Computed values

Q: What does DFT (r2SCAN) give for a sheet of BiSbSeTe2 [C2/m] (3 layers)?
A: The ionisation energy is 4.92 eV.

Task: estimate the DFT-PBEsol result for the (001) surface of YGaO3 [C2/m] (18.1 Å film).
Answer: ionisation energy 6.69 eV

Task: estimate the DFT (r2SCAN) result for potassium fluoride(110) [Fm3̄m, no. 225] (9.4 Å thick layer).
Answer: ionisation energy 5.95 eV
Experiment gives KF (Fm-3m) an ionisation energy of 10.44 eV (photoelectric threshold).

Q: What does DFT (LDA) give for a 2D slab of ordered PtSe₀.₂₅S₁.₇₅ [P3m1, no. 156] (number of layers: 1) (remark: doubtful)?
A: The ionisation energy is 6.51 eV.

Q: What does PBEsol+D3(BJ) give for a 2D slab of cadmium chloride [R3̄m, no. 166] (3-layer-thick film)?
A: The ionisation energy is 7.95 eV.

Task: estimate the DFT (r2SCAN) result for the (110) surface of NaLiCl2 [P4/mmm] (13.4 Å film).
Answer: ionisation energy 7.03 eV

Q: What does DFT (r2SCAN) give for a 2D slab of In₄Te₂SeS (remark: doubtful)?
A: The ionisation energy is 5.42 eV.

Q: What does PBE0@PBE give for NaBiSSe(100) [Pmn2₁, no. 31] (6.3 Å thick layer)?
A: The ionisation energy is 5.37 eV.

Task: estimate the DFT-PBE result for chalcopyrite magnesium silicon nitride(110) (6.5 Å thick layer).
Answer: ionisation energy 5.21 eV

Q: What does DFT (LDA) give for ordered LiCl₀.₆Br₀.₄(112̄0) [R3̄m, no. 166] (7.2 Å thick layer)?
A: The ionisation energy is 6.63 eV.

Q: What does DFT-PBE give for wurtzite tin carbide(112̄0) (slab thickness 5.3 Å, H-passivated)?
A: The ionisation energy is 5.01 eV.

Task: estimate the RPBE result for LaY₂LuO₆(112̄0) [P3m1, no. 156] (5.5 Å thick layer).
Answer: ionisation energy 3.63 eV

Task: estimate the DFT-PBE result for the (10-10) surface of InGa5P3As3 [P31m] (12.0 Å film).
Answer: ionisation energy 5.15 eV

Task: estimate the HSE06@PBE result for a 2D slab of Hf₂ZrS₆ [R3̄, no. 148] (2-layer-thick film).
Answer: ionisation energy 6.88 eV

Q: What does DFT (r2SCAN) give for orthorhombic barium chloride(010) (9.4 Å thick layer)?
A: The ionisation energy is 7.01 eV.

Task: estimate the vdW-DF-cx result for a sheet of LaI3 [R-3] (2 layers).
Answer: ionisation energy 6.69 eV

Task: estimate the HSE03 result for a 2D slab of WMoSe₃Te (remark: doubtful).
Answer: ionisation energy 5.56 eV

Task: estimate the DFT-PBEsol result for hexagonal zinc selenide(112̄0) (4.0 Å thick layer).
Answer: ionisation energy 6.02 eV
As measured, ZnSe (F-43m) has an ionisation energy of 6.82 eV (vacuum-cleaved surface).

Task: estimate the DFT-PBE result for ordered Cd₀.₂₅Mg₀.₇₅O(010) [Cm, no. 8] (5.1 Å thick layer).
Answer: ionisation energy 5.43 eV

Task: estimate the HSE06@PBE result for the (0001) surface of alpha-quartz SiO2 [P3221] (7.4 Å film).
Answer: ionisation energy 9.84 eV
When SiO2 (amorphous) is measured, the ionisation energy is 9.4 eV.

Q: What does DFT-PBE give for ordered In₀.₆Al₀.₄P(112̄0) [R3m, no. 160] (8.2 Å thick layer)?
A: The ionisation energy is 5.45 eV.

Task: estimate the DFT-PBE result for AlBN₂(010) [Cm, no. 8] (5.3 Å thick layer).
Answer: ionisation energy 4.99 eV

Task: estimate the DFT-PBE result for mercury telluride(101̄0) [P3₂21, no. 154] (9.6 Å thick layer).
Answer: ionisation energy 4.83 eV
As measured, HgTe (F-43m) has an ionisation energy of 5.5 eV (photoelectric threshold).

Q: What does PBE+D3(BJ) give for δ-H₄NBr(110) (14.0 Å thick layer)?
A: The ionisation energy is 5.54 eV.